DFT results

Hf2TaSe3Te3 [P3m1], neutral Se-site vacancy (site 2 of 3), 36-atom cell by HSE06+D3(BJ) -> DOS near E_F (about ±0.4 eV) 0.348 states/eV per atom